Calculated properties

* (110)-oriented Pb3 Se2 Te1 surface (space group #10), 3.8 Å thick layer: mBEEF conduction band minimum below the vacuum level 4.03 eV
* ZrTiAg (space group I4mm): PET-OMat-S (machine-learned potential) volume per atom 19.4 A^3/atom